DFT results

| Crystal | Symmetry | Case | Method | Remark | Isotropic ⁶⁷Zn hyperfine coupling a [MHz] | Axial ⁶⁷Zn hyperfine coupling b (A∥ = a + 2b) [MHz] |
|---|---|---|---|---|---|---|
| wurtzite GaN | No. 186 | zinc atom occupying a gallium lattice site paired with a nitrogen vacancy defect, charge +1, spin 1/2, about Cs symmetry, nucleus: Zn with 3 N at 1.95 to 1.96 Å, part of the defect, 3.5 Å from the atom with the most spin | r2SCAN on HSE06 geometries | this charge is never the stable one; the isotropic part lacks core polarization | -6.04 | 3.43 |
| wurtzite ZnO | P63mc | Mg on Zn's site next to Sn on Zn's site, charge +1, spin 1/2, about Cs symmetry, nucleus: Zn with 4 O at 1.94 to 2.04 Å, 3.31 Å from the atom with the most spin, mean of 2 alike | PBEsol on HSE06 geometries | probably depends on the cell's size; the isotropic part lacks core polarization | 15.3 | 0.18 |
| α-Al2O3 | - | carbon atom occupying an oxygen lattice site paired with a zinc atom occupying an aluminum lattice site, charge 0, spin 1/2, about C1 symmetry, nucleus: Zn with 4 O at 1.93 to 2.11 Å, part of the defect, 2.46 Å from the atom with the most spin | PBEsol on HSE06 geometries | this charge is never the stable one; the isotropic part lacks core polarization | 4.33 | 4.20 |